[binary-encounter-Bethe (BEB) theory on G0W0 levels//ωB97X-D3(BJ)] gaseous ZrCpMe3, name: (cyclopentadienyl)trimethylzirconium (remark: not checked against measurements): peak total electron-impact ionization cross section = 27.7 Å², electron energy at the peak of the ionization cross section = 69 eV
[PBEsol on HSE06 geometries] aluminium nitride, Ti–O complex (Ti_Al–O_N), charge 0, spin 1, about Cs symmetry, nucleus: Ti with 3 N at 2.06 to 2.14 Å and 1 O at 2.16 Å, part of the defect and with the most spin (remark: transition-metal guests' couplings missed their lab check; much of the isotropic part may be the PAW potential's error; the orbital term is left out, and may be large): isotropic ⁴⁷Ti hyperfine coupling a = 24.1 MHz
[r²SCAN+rVV10 on rev-vdW-DF2 geometries] clean Co(0001), ordered monolayer of the phosphonic acid C10H6F17O3P (R-PO(OH)2 → RPO3* + H2, R = 1H,1H,2H,2H-perfluorodecyl) (remark: this kind of calculation missed its lab check): packing density with the lowest energy per molecule (out of 2.72, 3.17 and 3.81) = 3.81 molecules/nm²
[DD-PBE0 on r²SCAN geometries] Fe interstitial in a-HfO2, q = -1, midgap Fermi level, mean over the most stable site in each supercell (remark: not checked against measurements; a learned potential made the glass; charge or spin leaves the guest in some cells; the glass settled further in some cells; this method may prefer other sites): solution energy (against a free Fe atom) = 0.62 eV
[PBEsol on HSE06 geometries] monoclinic gallia, vacancy–Ca complex (V_O–Ca_Ga), charge +3, spin 1, on the Ga site with 4 O at a mean 1.84 Å and the O site with 3 Ga at a mean 1.91 Å, about C1 symmetry, nucleus: Ga with 4 O at 1.81 to 1.91 Å, 1.91 Å from the atom with the most spin, mean of 2 alike: quadrupole coupling eQVzz/h of ⁶⁹Ga = 25.9 MHz, net spin on the atom (in its Voronoi cell) = -0.005 electrons
[optB88-vdW//rev-vdW-DF2] reaction Rh(C2H4)2(acac)* → Rh(C2H4)2* + acac* on Rh(111) precovered with 10.2 O per nm², 1.57 nm² cell, acac: acetylacetonate (remark: the same calculation in rev-vdW-DF2 missed its lab check on clean surfaces' barriers; includes a transfer of charge that depends on the cell, and is probably overstated): activation barrier from the adsorbed reactant = 1.72 eV
[DFT (PBEsol)] low-cristobalite SiO2(101) (single-silanol coverage: 4.9 nm⁻²), band of the Si-O stretch of OH bonded to Al and Si (one mode per cell) at the reacting site after the step O-SiMe3* + AlMe3 → O-AlMe2* + SiMe4 (earlier: SiMe3(NMe2) binds at O-H and loses NMe2 as HNMe2), A_cell = 1.6 nm² (remark: not checked against measurements; the product may have lower forms; less sure, as it couples to atoms that were held): infrared intensity (per cell, field normal to the surface) = 16 km/mol
[optB88-vdW on rev-vdW-DF2 geometries] clean hexagonal La2O3(0001) slab, ordered monolayer of the phosphonic acid C18H39O3P (R-PO(OH)2 → RPO3H* + H*, R = octadecyl, H* on a surface anion) (remark: not checked against measurements; a small difference, which magnifies errors; at one density or more, protons moved, so the layer isn't quite the equation's product; at one density or more, includes a rearrangement of the surface): reaction energy per added molecule (on going from 2.99 to 3.74 per nm², negative if favourable) = -5.4 eV, reaction energy per added molecule (on going from 3.74 to 4.99 per nm², negative if favourable) = -0.5 eV